Calculated properties

Bi2LuO4I (P4/mmm, #123) by r2SCAN+rVV10 -> net magnetic moment μ 0.00 μB/atom
AlZn (R-3m, #166) by r2SCAN -> solar absorptance of a flat surface 13 %, Q_LSP (−ε′/ε″) at 633 nm 1.22, reflectivity at 633 nm 84 %, luminous transmittance in daylight (10 nm film) 8 %, 633 nm reflectivity contrast between light polarizations 4 points, second-highest principal plasma energy divided by the highest 0.92
InTlTeS (R3m, #160) by r2SCAN -> V/N 28.6 Å³/atom
NaZrIn2 (P4/mmm) by PBE -> density 5.89 g/cc, E_hull (compound itself excluded from the hull) 72 meV atom⁻¹, cohesive energy of the solid 3.14 eV per atom, density of states at the Fermi level 0.69 per eV per atom
NbTi2NaS6 (P-31m, #162) by r2SCAN+rVV10 -> net magnetic moment μ 0.00 μB/atom
Zn2PI (R-3m, #166) by r2SCAN+rVV10 -> net magnetic moment μ 0.00 μB/atom
SnPbI4 (P2/m, #10) by r2SCAN, averaged at 300 K -> mean hole effective mass m_h* 1.08 m0
ordered In0.5Al0.5Se (R3m, #160) by r2SCAN+rVV10 with independent particles and r2SCAN+rVV10's gap, where absorption reaches 1 per μm (remark: by direct transitions alone, 0.48 eV above the indirect gap) -> optical absorption edge taken at α = 1 μm⁻¹ 1.90 eV
Ga5Sc3O12 (Ia-3d, #230) by r2SCAN, averaged at 300 K -> mean hole effective mass m_h* 4.74 m0
Os2ScPa (Fm-3m, #225) by PBEsol, quasi-harmonic to first order -> linear thermal expansivity α averaged from 300 K to 1000 K using the PBEsol functional 7.2 10⁻⁶/K, mean linear thermal expansivity at 300 K calculated with the PBEsol functional 7.0 10⁻⁶/K, mode-averaged Grüneisen parameter at 300 K calculated with the PBEsol functional 1.72
Sn2BaTe2S (Imm2, #44) by r2SCAN -> V/N 33.2 Å³/atom
BeB2C2 (Pbcm, #57) by PBEsol, at 300 K with vibrations -> PBEsol volume at 300 K including vibrational effects 7.82 Å³/atom
WZn3N4 (P-43m, #215), temperature: 300 by Boltzmann equation in PET-MAD, on a structure that the potential relaxed and DFT didn't -> average phonon thermal conductivity at 300 K from Boltzmann transport with an ML potential 52.22 W/mK, lattice thermal conductivity along the most conductive direction at 300 K from the Boltzmann transport equation with a machine-learned potential 52.22 W/mK, phonon thermal conductivity κ_ph in the direction where it is lowest, from the Boltzmann equation with an ML potential at 300 K 52.22 W/mK, ratio of largest to smallest principal lattice thermal conductivity at 300 K from the phonon Boltzmann equation with a machine-learnt potential 1.00, MLIP-BTE average κ_lat at 300 K with no isotope scattering 61.61 W/mK, phonon ⟨Γ/ω⟩ at 300 K (MLIP, BTE) 0.4 %
CaBa2I3Cl3 (P31m, #157) by r2SCAN+rVV10 -> E_form -2.46 eV per atom
LiPt2Bi3 (Fmm2) by PBE -> density 12.26 g/cc, E_hull (compound itself excluded from the hull) 76 meV atom⁻¹, cohesive energy of the solid 3.65 eV per atom, density of states at the Fermi level 0.41 per eV per atom
EuLi2GeS4 (I-42m, #121) by r2SCAN -> E_form -1.42 eV per atom
TlSbSe2 (P21/m, #11) by r2SCAN+rVV10 -> net magnetic moment μ 0.00 μB/atom
NaCl-type copper monobromide by r2SCAN+rVV10 -> calculated minimum vertical gap between the valence and conduction bands 1.80 eV [experimental value: CuBr (cubic (Td), F-43m): band gap 3.08 eV (single crystal, direct)]
MoTaS4 (Pm, #6) by r2SCAN -> V/N 19.5 Å³/atom
CuBS2 (I-42d), temperature: 300 by PBEsol -> lattice thermal conductivity along the most conductive direction at 300 K from the Boltzmann transport equation with PBEsol 13.37 W/mK, lattice thermal conductivity along the least conductive direction at 300 K (BTE, PBEsol) 12.04 W/mK, lattice thermal conductivity anisotropy κ_max/κ_min at 300 K (PBEsol, BTE) 1.11, directionally averaged isotopically pure lattice thermal conductivity κ_lat at 300 K from the Boltzmann transport equation with the PBEsol functional 12.67 W/mK, average fractional linewidth Γ/ω at T = 300 K from the phonon BTE with PBEsol force constants 1.4 %, MFP above which phonons contribute half of κ_L at 300 K from the Boltzmann transport equation with PBEsol 226.1 nm
Sc4RbSe5 (P-6m2, #187) by r2SCAN+rVV10 -> V/N 22.7 Å³/atom
ICl (Pnma) by r2SCAN+D4 -> calculated energy gap 1.71 eV
BiBr3 (P21/c) by r2SCAN+D4 (remark: without LO-TO splitting) -> ω_max(Γ) 188 cm⁻¹
ZrSc2N3 (P4/nmm, #129) by r2SCAN -> line resistivity at 8 nm linewidth and 300 K (square cross-section, r2SCAN) 32.8 uOhm cm
SnSr3S4 (R3m, #160) by r2SCAN -> density 3.85 g/cc, E_hull (compound itself excluded from the hull) 3 meV atom⁻¹, cohesive energy of the solid 4.53 eV per atom
RhBa2O4 (I4/mmm, #139) by PBEsol -> density 7.07 g/cc, density of states at the Fermi level 0.60 per eV per atom
Al2PdMg (Cmcm, #63) by r2SCAN -> hyperbolic bandwidth 0.00 eV, chroma in the L*a*b* color space 6, lightness L* 80, a* value 5, b* 4, minimum plasma energy over polarizations 4.69 eV
half-Heusler RhZrSb by r2SCAN -> V/N 20.8 Å³/atom
CaGa (Pm-3m) by r2SCAN -> E_form -0.48 eV per atom
LaAlGe (lanthanum aluminum germanide) (I41md, #109), element: Ge by PBEsol, harmonic -> DFT-PBEsol per-axis ⟨u²⟩^(1/2) of Ge at T = 298 K 0.088 angstrom
SiAsH (P3m1, #156) by PBEsol -> density 2.96 g/cc
TmCsS2 (P63/mmc, #194) by PBEsol -> f-electron excitation energy to the unoccupied bands in the Hubbard-I approximation 5.9 eV